Computed values

CaCu2 (C2/m) by DFT-r2SCAN => Bader volume averaged over Ca sites 14.9 Å3, Bader volume averaged over Cu sites 21.4 Å3
FeMn2Si (Pmmm) by DFT-r2SCAN => net magnetic moment μ 0.0 Bohr magnetons per atom